Calculations on Ca4AgAu3Pb8 (I-42m) with PET-OMat-S (machine-learned potential) (remark: doubtful: it relaxed to a cell whose proportions differ from the given one's by over 8%) yield a bulk modulus B0 of 40 GPa.